DFT results

When Ru(acac)2(CO)2 adsorbed on Ru(10-15) (acac: acetylacetonate) is calculated with rev-vdW-DF2 (remark: some starts fell apart, so it may be short-lived), the longest Ru–C bond in the adsorbed species is 1.91 angstrom.